Simulation summary

Task: estimate the r2SCAN result for Co4Ni (space group Immm) (+2.4% biaxial strain parallel to (100)).
Answer: average DOS within approximately ±0.2 eV of the Fermi level 0.889 states/eV per atom, spin polarization ratio near the Fermi energy -69.20 %, largest local magnetic moment (spin contribution) 2.000 μ_B, E_strain 16.45 meV atom⁻¹ and mean biaxial stress (tension positive) 9.809 GPa